{"compound": "Cl_Cu substitutional defect at the (112) symmetric [1-10]-tilt grain boundary in θ-CuAl2", "system": "solute on the roomiest Cu site, 0.83 nm² of boundary per solute atom", "method": "r²SCAN", "remark": "not checked against measurements; the solute relaxes over 1 Å off that site", "segregation energy from its most stable form, off the lattice sites beside an empty Cu site, in bulk CuAl2 (negative if bound) [eV]": -1.18}